Calculated properties

MgAl2O4 spinel [Fd-3m], W on Mg's site
functional: r2SCAN
distance between W and its nearest neighbor O in the +4 charge state: 1.78 angstrom
magnitude of the W displacement from its lattice site for defect charge +4: 0.00 angstrom
distance between W and its nearest neighbor O in the +3 charge state: 1.85 angstrom
magnitude of the W displacement from its lattice site for defect charge +3: 0.01 angstrom
distance between W and its nearest neighbor O in the +1 charge state: 1.92 angstrom
magnitude of the W displacement from its lattice site for defect charge +1: 0.33 angstrom